Simulation summary

formula & symmetry & system & theory & remark & terrace-to-step segregation energy (lowest-energy site on each, positive for enrichment at steps) [eV] & step energy change Δβ per unit length (Sn moved from terrace to step) [meV/Å] & log₁₀(θ$_{step}$/θ$_{terrace}$) for the most favorable step and terrace sites in the dilute Boltzmann limit at 25 °C & log₁₀(θ$_{step}$/θ$_{terrace}$) for the most favorable step and terrace sites in the dilute Boltzmann limit at 200 °C & log₁₀(θ$_{step}$/θ$_{terrace}$) for the most favorable step and terrace sites in the dilute Boltzmann limit at 400 °C \\
\hline
Cu & Fm-3m & solute Sn on the (100) surface, unreconstructed, with the step along [011], on the vicinal (9 -1 1) surface with terraces 11.4 Å wide, one Sn per 7.6 Å of step & GGA-PBEsol & not checked against measurements & 0.10 & -13 & 1.7 & 1.0 & 0.7 \\